According to r2SCAN with a full core hole, a hydroxyl's O at interstitial H (charge +1) in amorphous InGaZnO4 of low density (5.53 g/cm³) (remark: such values missed their lab check; a learned potential made the glass; some sites aren't minima in HSE06; some sites include a lasting rearrangement of the glass) has a shift of the centroid of the O K-edge absorption (relative to the same atom without the defect, mean over the 5 sites where it's bonded to 2 In and 1 Zn) of 0.93 eV, a shift of the centroid of the O K-edge absorption (relative to the same atom without the defect, mean over the 3 sites where it's bonded to 3 In) of 1.14 eV, a shift of the centroid of the O K-edge absorption (relative to the same atom without the defect, mean over the 4 sites where it's bonded to 1 In and 1 Ga) of 0.89 eV and a shift of the centroid of the O K-edge absorption (relative to the same atom without the defect, mean over the 3 sites where it's bonded to 1 In, 1 Ga and 1 Zn) of 0.96 eV.